DFT results

Ta substituting for Si in a stack of amorphous SiO₂ sandwiched between TaN(001) electrodes, with 4.0 nm⁻² of excess O, at interface 1, 2.2 Å from the electrode's outer plane, bonded to 4 O, 8.0×10¹³ per cm² / LAK (remark: one site in one model; the defect moves or rebonds away from this site; includes another atom's leaving its site; not checked against measurements) / formation energy at the electrode's Fermi level (against bcc Ta and Si): -0.22 eV
W vacancy in a stack of amorphous SiO2 between W(110) electrodes with 1.8 more O per nm², interface 1, electrode-side interfacial plane, coordination 2 O + 8 W, 8.8×10^13 cm^-2 / r2SCAN (remark: one site in one model; not checked against measurements) / formation energy at the electrode's Fermi level (against bcc W): 1.28 eV
an O vacancy in a stack of amorphous HfO2 between W(110) electrodes with 6.2 more O per nm², 5.7 Å from the electrode's outer plane at interface 1, in the amorphous HfO2, at a site bonded to 4 Hf, 8.8×10¹³ per cm² / HSE06 (remark: one site in one model; includes another atom's leaving its site; includes a wider rearrangement of the stack; not checked against measurements) / E_f at the electrode's EF (O₂ molecule reference): 4.07 eV / ΔE_scav for O from this site to an interstitial position in the bulk-like part of the electrode (< 0 favourable): 4.65 eV / ΔE_seg of O from this site to the nearer interface (negative = favourable): 0.33 eV
oxygen vacancy defect in an amorphous HfO₂ capacitor with top and bottom TiN(001) electrodes and 5.2 more oxygen atoms per nm², amorphous HfO₂ region, 8.0 Å away from the last atomic plane of the electrode at interface 2, bonded to 4×Hf, 8.6×10¹³ cm⁻² / r2SCAN (remark: one site in one model; only metastable here; includes a wider rearrangement of the stack; not checked against measurements) / E_f at the electrode's EF (O₂ molecule reference): 5.01 eV / gettering energy of this site's O into the electrode on an inner N site, the N moving towards the interface or into it (negative if exothermic): 5.49 eV / ΔE_seg of O from this site to the nearer interface (negative = favourable): 3.34 eV
Al_Zr substitutional defect in the TiN(001)/m-ZrO₂(010)/TiN(001) heterostructure, site in the monoclinic-phase ZrO₂ film with 7 O bonds, 10.7 Å from the electrode's outermost plane at interface 2, 9.2×10¹³ cm⁻² / r2SCAN (remark: one site in one model; includes a wider rearrangement of the stack; not checked against measurements) / ΔEf at the electrode EF, fcc Al and hcp Zr as chemical-potential references: 1.54 eV
O interstitial in an amorphous HfO₂ stack between TaN(001) electrodes with 4.8 nm⁻² excess O, 2.2 Å from the outermost atomic plane of the electrode at interface 1, 8.0×10¹³ cm⁻² / PBEsol (remark: one site in one model; not checked against measurements) / E_f at the electrode's EF (O₂ molecule reference): -3.22 eV
substitutional Mg_Hf in a Mo(110)/m-HfO₂(010)/Mo(110) stack with 5.6 excess O atoms per nm², site in the monoclinic-phase HfO₂ film with 7 O bonds, 3.2 Å from the electrode's outermost plane at interface 1, 9.4×10¹³ cm⁻² / LAK (remark: one site in one model; not checked against measurements) / formation energy at the electrode's Fermi level (against hcp Mg and hcp Hf): 2.12 eV
O vacancy in a stack of orthorhombic Hf0.5Zr0.5O2 between W(001) electrodes, (2 Hf, 1 Zr)-coordinated site in the orthorhombic Hf₀.₅Zr₀.₅O₂ film, 6.5 Å off the outer plane of electrode atoms at interface no. 2, 7.5×10¹³ defects per cm² / LAK (remark: one site in one model; includes a wider rearrangement of the stack; not checked against measurements) / E_f at the electrode's EF (O₂ molecule reference): 5.61 eV / ΔE_scav for O from this site to an interstitial position in the bulk-like part of the electrode (< 0 favourable): 5.61 eV / ΔE_seg of O from this site to the nearer interface (negative = favourable): 0.69 eV